Formula, System, Method, Remark, Work function [eV]
Mo2 Nb1 S3 Se3, "freestanding sheet, isotropic in-plane strain of +1%", PBE, doubtful, 5.5
S3 Se1 Ta1 W1, "freestanding sheet, -1% in-plane uniaxial strain perpendicular to the shortest lattice vector", PBE, doubtful, 5.6